Formula, Space group, Theory, Enthalpy of formation [eV atom⁻¹], experiment
Li3FeH7, "P1, triclinic", r2SCAN meta-GGA, -0.3, -
CuMn2O4H, C2/m, r2SCAN meta-GGA, -1.6, -
Rb3BO3, "Cmcm, orthorhombic", DFT (PBE), -1.8, -
Hg4O2BrF, C2, r²SCAN+rVV10, -0.7, -
CeSi2, "P6/mmm, hexagonal", BEEF-vdW, -0.6, CeSi2 (I41/amd): formation enthalpy = -50 kcal/mol (298 K)
RbMnCrS2, Cccm, r2SCAN meta-GGA, -1.1, -
Ni2V2O7, "P-31m, trigonal", r²SCAN+rVV10, -2.1, -
Th3Co2Ga4Ge3, "Cmmm, orthorhombic", r2SCAN meta-GGA, -0.6, -